[Ga(H₂O)₆]³⁺ + C₂H₃N₃ ⇌ [Ga(C₂H₃N₃)(H₂O)₅]³⁺ + H₂O in water, ligand, in any protonation state: 1,2,4-triazole; DLPNO-CCSD(T)/CBS//B3LYP-D4 plus ωB97M-V/SMD solvation with no outer waters (remark: the same calculation in ωB97M-V/SMD missed its lab check; the method's mean absolute error on like measurements is 9.5 log units); log10 of the binding constant at 25 °C 2.8
gaseous Ge(NMe2)4⁺, doublet, cation of: tetrakis(dimethylamino)germane; ωB97X-D3(BJ); Hirshfeld charge on the Ge atom 0.57 e; least positive Hirshfeld charge on one dimethylamido ligand -0.01 e; most positive Hirshfeld charge on one dimethylamido ligand 0.40 e; Hirshfeld spin population on the Ge atom 0.01; lowest Hirshfeld spin population on one dimethylamido ligand 0.00; highest Hirshfeld spin population on one dimethylamido ligand 0.83
free pair of neutral copper and germanium atoms, lowest electronic state found, relative to the separated-atom limit; scalar-relativistic MP2 (remark: not checked against measurements); interaction energy (0.9 Å apart) 167.3 eV; interaction energy (1 Å apart) 97.05 eV; interaction energy (1.1 Å apart) 57.70 eV; interaction energy (1.2 Å apart) 34.75 eV; interaction energy (1.3 Å apart) 20.89 eV; interaction energy (1.4 Å apart) 12.29 eV
hydrolytic cleavage of the silicon–carbon bond of the low-k organosilicate model compound Si(OSiH₃)(OH)₂-CH₃ by H₃O⁺ in aqueous acid, reactants plus 3 explicit H2O, etchant conc. 1 M, dissociative mechanism; ωB97M-V/SMD//B3LYP-D4 (remark: this method missed its lab check; no saddle was found, so a constrained structure stands in for it; probably too high, as the hydronium must stay beside the bond); electronic energy of the second transition state relative to the separated reactants (Si-O forms and H transfer) 112.5 kJ/mol
substitutional indium impurity on a host site 0.7 Å below the stepped (211) face of rhodium; BEEF-vdW on rescaled rev-vdW-DF2 geometries (remark: the same calculation in rev-vdW-DF2 missed its lab check on pure metals); substitution energy (In taken from gaseous InH3 minus 3/2 H2, Rh returned to solid Rh) -3.60 eV; segregation energy (from the like site 4.5 Å deep, negative if this site is favored) -1.43 eV
HfSn₂ [P6₂22], cell and coordinates from the r²SCAN meta-GGA; r²SCAN with spin–orbit coupling + Boltzmann transport with a constant mean free path (remark: not checked against measurements); transverse orbital magnetoresistance Δρ/ρ (averaged over three axes, with field times mean free path at 100 T nm) 1.1 %; transverse orbital magnetoresistance Δρ/ρ (averaged over three axes, with field times mean free path at 1000 T nm) 43 %; longitudinal orbital magnetoresistance Δρ/ρ (averaged over three axes, with field times mean free path at 100 T nm) 0.74 %; longitudinal orbital magnetoresistance Δρ/ρ (averaged over three axes, with field times mean free path at 1000 T nm) 20 %
freestanding HfO₂ membrane with (111) faces and 8 cation layers, derived from the polar oIII polymorph (Pca2_1), polar c axis, F⁻ adsorption on the positive face and F-for-O substitution on the negative face, 1 of each per 45 Å² surface cell; r²SCAN+rVV10 (remark: the same calculation in HSE06 missed its lab check; the k-mesh can miss a band edge); ionisation energy (from the bulk band edge, polarization's positive face) 8.04 eV; ionisation energy (from the bulk band edge, polarization's negative face) 7.18 eV
β-Ga₂O₃, point defect N_O, O site type: 3 × Ga at mean 1.87 Å, spin polarization 0 μB at q = +1 and 1 μB at q = 0; HISS (remark: this method missed its lab check); transition level above valence band (+1/0) 2.10 eV; transition level below conduction band (+1/0) 3.29 eV